First-principles data

Compound & Case & Functional & Remark & Result \\
\hline
amorphous Al79Ti21 oxide & - & r2SCAN+rVV10 & a learned potential made the glass; this method failed its lab check; its conductivities tend to be low & harmonic (Allen-Feldman) thermal conductivity at 100 K 0.548 W/mK; harmonic (Allen-Feldman) thermal conductivity at 150 K 0.871 W/mK; harmonic (Allen-Feldman) thermal conductivity at 200 K 1.12 W/mK; harmonic (Allen-Feldman) thermal conductivity at 250 K 1.31 W/mK; harmonic (Allen-Feldman) thermal conductivity at 400 K 1.62 W/mK; harmonic (Allen-Feldman) thermal conductivity at 500 K 1.72 W/mK \\
melt-quenched amorphous In$_{0.76}$Ga$_{0.11}$Si$_{0.07}$Zn$_{0.06}$O$_{1.51}$ & - & r2SCAN+rVV10 & a learned potential made the glass & dens. 6.342 g/cm3; tensile modulus 104.505 GPa; mean cationic coordination number ⟨CN⟩ 5.326; mean bond length ⟨d⟩ 2.096 Å; formation energy per atom -1.891 eV/atom \\
melt-quenched amorphous SnGaInO$_{x}$ (Sn:Ga:In = 71:21:8) & - & r2SCAN with HSE06's shift & a learned potential made the glass & refractive index at 633 nm 2.061 \\
melt-quenched amorphous Y$_{0.41}$Zr$_{0.38}$Hf$_{0.21}$O$_{1.79}$ & - & r2SCAN+rVV10 & a learned potential made the glass & site-averaged Hf Born charge 4.85 e; site-averaged O Born charge -2.50 e; site-averaged Y Born charge 3.84 e; site-averaged Zr Born charge 4.98 e \\
amorphous As35Sb30Se35 & - & r2SCAN+rVV10 & a learned potential made the glass & dens. 5.245 g/cm3; tensile modulus 24.406 GPa; mean coordination number 2.707; mean bond length ⟨d⟩ 2.607 Å; formation energy per atom -0.032 eV/atom \\
melt-quenched amorphous Se$_{0.63}$As$_{0.32}$In$_{0.05}$ & - & r2SCAN with HSE06's shift & a learned potential made the glass & refractive index at 1550 nm 2.851 \\
melt-quenched amorphous O-La-Hf (18.2 at.% La and 18.2 at.% Hf, balance O) & Cu$_\text{i}$ center & HSE & this method failed its lab check; a learned potential made the glass & σ[ε(+3/+2)] over sites, level referenced to the VBM 0.45 eV; σ[ε(+2/+1)] over sites, level referenced to the VBM 0.26 eV; σ[ε(+1/0)] over sites, level referenced to the VBM 0.37 eV; σ[ε(0/-1)] over sites, level referenced to the VBM 0.25 eV; σ[ε(+1/-1)] over sites, level referenced to the VBM 0.29 eV \\
melt-quenched amorphous silicon aluminum oxynitride (Si$_{0.62}$Al$_{0.38}$O$_{1.431}$N$_{0.253}$) & - & r2SCAN+rVV10 & a learned potential made the glass; the cells have voids & electronic dielectric constant ε$_{el}$ 2.68; ε$_{s}$ 6.17 \\
melt-quenched amorphous O-Al (40 at.% Al, balance O) & Au$_\text{i}$ center, site-to-site average & HSE & this method failed its lab check; a learned potential made the glass & acceptor ionization energy (0/-) 3.12 eV; (0/-) charge transition level below the CBM 2.34 eV; (3+/+) charge transition level above the VBM 0.89 eV; (3+/+) charge transition level below the CBM 4.58 eV; (+/-) charge transition level above the VBM 3.36 eV; (+/-) charge transition level below the CBM 2.11 eV \\
melt-quenched amorphous Se$_{0.68}$Ge$_{0.21}$Te$_{0.11}$ & - & r2SCAN+rVV10 & a learned potential made the glass & mass density ρ$_{m}$ 4.39 g/cm3 \\
melt-quenched amorphous As$_{0.43}$Se$_{0.38}$Sb$_{0.19}$ & - & r²SCAN & a learned potential made the glass & low-frequency dielectric constant 17.481 \\
a-Ti-Ta-Zr (20 at.% Ta and 20 at.% Zr, balance Ti) & - & r²SCAN & a learned potential made the glass; some cells are partly ordered & 300 K resistivity by the Kubo-Greenwood (KG) method 159 μΩ·cm \\
melt-quenched amorphous Ge$_{0.5}$Pb$_{0.36}$Al$_{0.14}$O$_{1.57}$ & - & r2SCAN+rVV10 & a learned potential made the glass; this method failed its lab check; its conductivities tend to be low & harmonic (Allen-Feldman) thermal conductivity at 600 K 0.503 W/mK \\
melt-quenched amorphous Hf$_{0.5}$Lu$_{0.28}$La$_{0.22}$O$_{1.75}$ & - & r2SCAN+rVV10 & a learned potential made the glass & minimum thermal conductivity κ$_{min}$ at 300 K from the Cahill model 0.81 W/mK; Cahill-Pohl minimum thermal conductivity at high temperature 0.89 W/mK; v$_{L}$ 4.54 km/s; transverse sound velocity 2.33 km/s \\
melt-quenched amorphous Hf$_{0.42}$Al$_{0.4}$Zr$_{0.18}$O$_{1.8}$ & - & r²SCAN & a learned potential made the glass & low-frequency dielectric constant 15.921 \\
melt-quenched amorphous Te$_{0.52}$S$_{0.35}$Ge$_{0.13}$ & - & r2SCAN+rVV10 & a learned potential made the glass; this method failed its lab check; its conductivities tend to be low & harmonic (Allen-Feldman) thermal conductivity at 600 K 0.134 W/mK \\